Computed values

ordered Ba0.5Sr0.5PdAs (P-3m1) was studied in r2SCAN+rVV10, where its volume-specific absorption cross-section σ_abs/V of a small sphere in H₂O (400–700 nm) equals 32 μm²/μm³ and its volume-specific absorption cross-section σ_abs/V of a small sphere in H₂O (700–1350 nm) equals 6.2 μm²/μm³. Fe2CoCuN (P4/mmm) was studied in r²SCAN, where its calculated bandgap equals 0.00 eV.